First-principles data

GGA-PBEsol run on rhombohedral BaHfH₆ in #166 finished: DOS within ~0.2 eV of EF = 0.086 states/eV per atom
AM05 run on cubic TaAl₂ in #225 finished: DOS within ~0.2 eV of EF = 1.039 states/eV per atom, average Fermi velocity = 3.768 10⁵ m/s
GGA-PBEsol run on β-tin Ge in I41/amd finished: DOS within ~0.2 eV of EF = 0.413 states/eV per atom, average Fermi velocity = 13.26 10⁵ m/s
r²SCAN run on WVTe₄, sheet, on the lattice of WMoTe4 finished: DOS within ~0.2 eV of EF = 0.603 states/eV per atom
vdW-DF-C09 run on HfTiNbN3 in Imm2 finished: DOS within ~0.2 eV of EF = 0.363 states/eV per atom
rSCAN run on tetragonal MnFe₂Ni₃ in #123 finished: DOS within ~0.2 eV of EF = 0.545 states/eV per atom, spin polarization near the Fermi level = -42.25 %, maximum atom-resolved spin moment = 3.414 μB
GGA-PBEsol run on MoVS4, sheet, -1.6% uniaxial strain in its plane, at right angles to a shortest lattice vector finished: DOS within ~0.2 eV of EF = 0.533 states/eV per atom, strain energy Es = 2.395 meV per atom, in-plane uniaxial stress (+ tensile, − compressive) = -1.732 N/m
r2SCAN+rVV10 run on tetragonal In₂BiF in #129, -2.4% biaxial strain in the (001) plane, other dimensions held finished: DOS within ~0.2 eV of EF = 0.249 states/eV per atom
DFT-LDA run on tetragonal Mg₂PbSbBr₃ in #123 finished: DOS within ~0.2 eV of EF = 0.139 states/eV per atom
LAK run on D022 HfAl₃ finished: DOS within ~0.2 eV of EF = 0.290 states/eV per atom, average Fermi velocity = 7.185 10⁵ m/s
r²SCAN run on orthorhombic Au₃Cu₃Sn₂ in #38 finished: DOS within ~0.2 eV of EF = 0.259 states/eV per atom
r²SCAN run on tetragonal TeMoO₆ in #123 (remark: doubtful) finished: DOS within ~0.2 eV of EF = 0.080 states/eV per atom
DFT-LDA run on tetragonal LuBiTi₂O₆ in #123, at 4 GPa finished: DOS within ~0.2 eV of EF = 0.577 states/eV per atom
r2SCAN+rVV10 run on orthorhombic Ru₃Cu in #25, on the lattice of Ru3Pt finished: DOS within ~0.2 eV of EF = 1.277 states/eV per atom, average Fermi velocity = 2.730 10⁵ m/s
GGA-PBEsol run on CaVSi in P4/nmm finished: DOS within ~0.2 eV of EF = 0.689 states/eV per atom
DFT-LDA run on monoclinic TiHfGe₂Si₂ in #5, on the lattice of TiTaGe2Si2 finished: DOS within ~0.2 eV of EF = 0.330 states/eV per atom
GGA-PBE run on hexagonal Co₂Si in #194, on the lattice of Pd2Si finished: DOS within ~0.2 eV of EF = 1.839 states/eV per atom, spin polarization near the Fermi level = -67.40 %, maximum atom-resolved spin moment = 1.459 μB
GGA-PBE run on TiSTe, sheet, -1.5% uniaxial strain in its plane, at right angles to a shortest lattice vector finished: DOS within ~0.2 eV of EF = 0.316 states/eV per atom
WC run on hexagonal Ta₂NbN₃ in #189, +1.5% shear strain between [1-100] and [11-20] finished: DOS within ~0.2 eV of EF = 0.127 states/eV per atom
optB86b-vdW run on tetragonal PbSiGe₂ in #115 (remark: doubtful) finished: DOS within ~0.2 eV of EF = 0.114 states/eV per atom
DFT-LDA run on rhombohedral Ni₃Cu₃Al₂ in #160, at 3 GPa finished: DOS within ~0.2 eV of EF = 0.478 states/eV per atom
revTPSS run on trigonal Fe₂CoNi in #156 finished: DOS within ~0.2 eV of EF = 1.772 states/eV per atom, average Fermi velocity = 2.120 10⁵ m/s
LAK run on Hf6CN3 in Pm, +1.5% biaxial strain in the (100) plane finished: DOS within ~0.2 eV of EF = 0.317 states/eV per atom
GGA-PBEsol run on hexagonal LaZn₅ in #191 finished: DOS within ~0.2 eV of EF = 0.387 states/eV per atom, isotropically averaged Drude plasma energy = 4.157 eV, basal-plane Drude plasma energy ħω_p = 3.824 eV, Drude ħω_p (c-axis component) = 4.754 eV, orientation-averaged ρλ product = 16.84 10⁻¹⁶ Ω m², bulk resistivity × MFP, basal plane = 20.21 10⁻¹⁶ Ω m²